crystal & case & functional & remark & quadrupole coupling C_Q of ⁷¹Ga [MHz] \\
\hline
InGaZnO$_4$ with an amorphous structure & Ga atom (bonded to 5 O; 3.81 Å from the defect) at interstitial H (charge +1; as a hydroxyl; nearest metals Zn at 2.5 Å, Zn at 2.5 Å, In at 2.6 Å, In at 2.8 Å and In at 3.1 Å) & LAK on r²SCAN geometries & such values missed their lab check; a learned potential made the glass; includes a lasting rearrangement of the glass & -13.1 \\